1. OH-terminated amorphous MoO₃ (4.1 groups/nm², a model for natively oxidized Mo) relative to OH-terminated amorphous SiO₂ (4.1 groups/nm²), initial uptake of MoO2Br2 with no inhibitor, precursor at 10 Pa: transition-state theory on HSE06-D3(BJ)//r2SCAN+rVV10 (no better than guessing on published processes) (remark: r2SCAN+rVV10 missed its lab check on sticking probabilities; first steps on ideal surfaces, not a film's selectivity; one patch of a glass that a learned potential made; the limits are for a further step that takes 1 s or no time; the slab has a lower form; this approach missed its lab check on selectivity; uptake on oxidised Mo is rough) lower bound on log₁₀(r_Mo,ox/r_SiO₂) for oxidized Mo at 250 °C -5.1, lower bound on log₁₀(r_Mo,ox/r_SiO₂) for oxidized Mo at 400 °C -3.9, lower bound on log₁₀(r_Mo,ox/r_SiO₂) for oxidized Mo at 550 °C -3.1, upper limit of the base-10 logarithm of the uptake rate on oxidised molybdenum relative to SiO₂ at 250 °C 1.0, upper limit of the base-10 logarithm of the uptake rate on oxidised molybdenum relative to SiO₂ at 400 °C 0.9, upper limit of the base-10 logarithm of the uptake rate on oxidised molybdenum relative to SiO₂ at 550 °C 0.8